Simulation summary

crystal, space group, case, functional, result
monoclinic Zr2O2TeS, Cm, -, rev-vdW-DF2, average volume per atom 18.3 Å³ per atom
MnFe3, I4/mmm, "(100) surface, 6.9 Å film", r2SCAN, total magnetic moment per atom 2.95 μB/atom
orthorhombic InSn, Pmmn, "(001) surface plane, 13.4 Å thin film", r2SCAN, specific surface energy 0.25 J/m²
tetragonal Ba2Pd4AuSn3, P-4m2, "v_{Au}^{×} defect, 40-atom supercell", HISS, density of states within about 0.4 eV of the Fermi energy 0.436 states/eV per atom